First-principles data

| Crystal | Space group | System | Method | Work function [eV] |
|---|---|---|---|---|
| orthorhombic SrMg4Pd | No. 51 | (001) facet, Sr-terminated, with 2 Mg beneath | DFT (r2SCAN) | 2.72 |
| orthorhombic Zr3GaC | No. 63 | (010) facet, terminated by half a layer of Ga, with 2 Zr beneath | DFT (r2SCAN) | 3.90 |
| hexagonal Y6GaBi2 | No. 189 | (11-20) facet, terminated by 2 Y, with GaBi2 beneath | r²SCAN+rVV10 | 2.94 |
| Ti5Si3B | P63/mcm | (10-11) surface, ending in TiSi over TiSi and TiSi | DFT (r2SCAN) | 3.65 |
| HoPdGa | Pnma | (100) surface, ending in Ho over Ho | DFT (r2SCAN) | 3.05 |
| tetragonal MnPt8 | No. 139 | (100) facet, terminated by half a layer of Pt, with MnPt2 beneath | DFT (r2SCAN) | 5.08 |
| cubic ScFe4Al | No. 216 | (110) facet, terminated by half a layer of Fe, with ScFe2Al beneath | DFT (r2SCAN) | 3.73 |
| orthorhombic Mn5Co6Ga | No. 65 | (010) facet, Mn2Co2-terminated, with Mn2Co2 beneath | DFT (r2SCAN) | 4.35 |